DFT results

CuNi2Ir3 (P4mm, #99) | PET-OMat-S (machine-learned potential) (remark: without LO-TO splitting) | highest phonon wavenumber at q = 0 (without LO–TO splitting) 257 cm^-1
Sn2Ge2SSe3 (I4/mmm, #139) | DFT-PBEsol (remark: without LO-TO splitting) | highest phonon wavenumber at q = 0 (without LO–TO splitting) 153 cm^-1